crystal  case  theory  remark  result
gas-phase reaction BH2Br → BBr + H2  -  PBE0-D3(BJ)  -  imaginary frequency of the transition state (magnitude) 1133 1/cm; shortest B-H distance in the transition state (breaking bond) 1.279 Å; longest B-H distance in the transition state (breaking bond) 1.542 Å; transition-state H–H distance for the bond being formed 0.971 Å
the gas-phase reaction SiH2(NEt2)2 + HF → SiH2F(NEt2) + HNEt2  -  PBE0-D3(BJ)  -  imaginary frequency of the transition state (absolute value) 420 1/cm; internuclear distance of the partially broken F-H bond in the activated complex 1.273 Å; internuclear distance of the partially broken Si-N bond in the activated complex 1.861 Å; N···H separation in the TS structure for the nascent bond 1.158 Å; Si···F separation in the TS structure for the nascent bond 2.300 Å
gas-phase reaction Ga(acac)3 + H2O → Ga(OH)(acac)2 + Hacac  acac: acetylacetonato  PBE0-D3(BJ)  -  imaginary frequency of the transition state (absolute value) 637 1/cm; internuclear distance of the partially broken O-H bond in the activated complex 1.180 Å; internuclear distance of the partially broken Ga-O bond in the activated complex 2.265 Å; O···H separation in the TS structure for the nascent bond 1.230 Å; Ga···O separation in the TS structure for the nascent bond 1.973 Å
gas-phase reaction Al(EtCp)(CH3)2 → AlH(CH3)2 + cyclo[C(CHCH3)CHCHCHCH]  -  PBE0-D3(BJ)  a bond opens before this saddle, over an unknown barrier  imaginary frequency of the transition state (magnitude) 450 1/cm; carbon-hydrogen distance in the activated complex (bond being broken) 1.879 Å; aluminum-carbon distance in the activated complex (bond being broken) 2.30 Å; TS Al···H distance (bond formation) 1.655 Å
gas-phase reaction AlH2(OEt) → AlH2(OH) + C2H4  -  PBE0-D3(BJ)  -  imaginary frequency of the transition state (absolute value) 1932 1/cm; internuclear distance of the partially broken C-H bond in the activated complex 1.384 Å; internuclear distance of the partially broken O-C bond in the activated complex 1.890 Å; O···H separation in the TS structure for the nascent bond 1.269 Å
gas-phase reaction GaCl2(OiPr) → GaHCl2 + Me2CO  -  PBE0-D3(BJ)  -  imaginary frequency of the transition state (absolute value) 623 1/cm; internuclear distance of the partially broken C-H bond in the activated complex 1.676 Å; internuclear distance of the partially broken Ga-O bond in the activated complex 1.925 Å; Ga···H separation in the TS structure for the nascent bond 1.663 Å
gas-phase reaction Mo(OMe)5 → MoH(OMe)4 + HCHO  -  PBE0-D3(BJ)  -  imaginary frequency of the transition state (absolute value) 293 1/cm; internuclear distance of the partially broken C-H bond in the activated complex 2.156 Å; internuclear distance of the partially broken Mo-O bond in the activated complex 2.361 Å; Mo···H separation in the TS structure for the nascent bond 1.741 Å
the gas-phase reaction Ti(tBu)(OMe)3 → TiH(OMe)3 + Me2C=CH2  -  PBE0-D3(BJ)  -  imaginary frequency of the transition state (absolute value) 444 1/cm; internuclear distance of the partially broken C-H bond in the activated complex 1.678 Å; internuclear distance of the partially broken Ti-C bond in the activated complex 2.471 Å; Ti···H separation in the TS structure for the nascent bond 1.726 Å